Calculated properties

| formula | system | method | remark | vertical trap level E_T − E_V(a-La2O3) for charge +1 → 0 [eV] | E_relax after vertical transition (+1 → 0) [eV] | vertical trap level E_T − E_V(a-La2O3) for charge 0 → +1 [eV] | E_relax after vertical transition (0 → +1) [eV] | 1D configuration coordinate offset ΔQ, charge states +1/0 [amu^½ Å] |
|---|---|---|---|---|---|---|---|---|
| V_O near the a-La2O3/a-HfO2 interface | 0.5 Å deep in the a-La2O3 layer measured from interface 1, bonded to 1 Hf and 3 La | hybrid DFT (HSE06) | one site in one model; this method missed its lab check | 4.54 | 0.87 | 2.76 | 0.91 | 4.3 |